Calculated properties

Experimentally, MoO3 (Pnma) has a density of 4.632 g/cm³. Experimentally, MoO3 (orthorhombic, Pnma) has a cohesive energy of 2136 kJ/mol (atomization energy at 0 K). When MoO3 (space group P212121) is calculated with DFT-r2SCAN, the density is 3.97 g/cm³, the energy above competing phases is 123 meV/atom and the cohesive energy is 5.48 eV/atom.
We ran r²SCAN+rVV10 on Dy2NCl3 (space group Pbcn) and found that its density is 5.77 g/cm³ and its energy above competing phases is -29 meV/atom.
When Ba8Zr3TiSe2S14 (space group C2/m) is calculated with vdW-DF3-opt2, the density is 4.43 g/cm³ and the energy above competing phases is 9 meV/atom.
We ran DFT-r2SCAN on CsSc3Th2S6 (space group R-3m) and found that its density is 5.66 g/cm³, its cohesive energy is 5.51 eV/atom and its states at Fermi level is 0.412 per eV per atom.